Within revPBE+D3(BJ), the (010) surface of Cd4SSe3 in Cm (6.4 Å film) (remark: doubtful: it includes the strain energy of another functional's geometry) is found to have a γ_surf of 0.61 J m-2. Within PW91, the (110) surface of Li2MgTl in Fm-3m (9.4 Å film) (remark: doubtful: it includes the strain energy of another functional's geometry) is found to have a γ_surf of 0.55 J m-2. Within r2SCAN, a (100) slab of CoSc₃C₄ in #71 (3.4-Å-thick slab) is found to have a γ_surf of 2.03 J m-2. A (11-20) slab of Mg₄S₃Te in #156 (8.3-Å-thick slab) was studied in PBEsol, where its γ_surf equals 0.43 J m-2. Within PBE, a (110) slab of rock-salt titanium mononitride (7.4-Å-thick slab) (remark: doubtful: it includes the strain energy of another functional's geometry) is found to have a γ_surf of 2.72 J m-2. Within PBEsol, a (010) slab of TaAsO in #14 (5.6-Å-thick slab) is found to have a γ_surf of 0.62 J m-2. A (010) slab of Zn₂CdMgO₄ in #38 (3.9-Å-thick slab) was studied in MACE-MPA-0 (machine-learned potential), where its γ_surf equals 2.16 J m-2. The (0001) surface of ZrTi3 in P63/mmc (4.7 Å film) was studied in PBE (remark: doubtful: it includes the strain energy of another functional's geometry), where its γ_surf equals 1.64 J m-2. A (0001) slab of Co₂Mn in #164 (11.9-Å-thick slab) was studied in PET-OMat-S (machine-learned potential), where its γ_surf equals 2.16 J m-2. Within PBEsol, a (11-20) slab of Cd₃Mg₂Te₅ in #160 (9.2-Å-thick slab) is found to have a γ_surf of 0.30 J m-2. A (110) slab of D03 trimanganese silicide (7.9-Å-thick slab) was studied in PBEsol (remark: doubtful: the run may have ended in a false, metastable or unconverged electronic or spin state), where its γ_surf equals 3.06 J m-2. Within PBEsol, the (010) surface of MgSnO2 in P21/m (5.3 Å film) is found to have a γ_surf of 0.87 J m-2. A (11-20) slab of Cd₂AsCl in #160 (4.4-Å-thick slab) was studied in PET-OMat-S (machine-learned potential), where its γ_surf equals 0.09 J m-2. Within PBE, a (110) slab of LaB₅P in #99 (5.9-Å-thick slab) is found to have a γ_surf of 1.94 J m-2. A (10-10) slab of wurtzite magnesium telluride (8.0-Å-thick slab) was studied in WC (remark: doubtful: it includes the strain energy of another functional's geometry), where its γ_surf equals 0.31 J m-2. A (010) slab of CdSb (cadmium monoantimonide) in #61 (8.3-Å-thick slab) was studied in TPSS (remark: doubtful: it includes the strain energy of another functional's geometry), where its γ_surf equals 0.30 J m-2.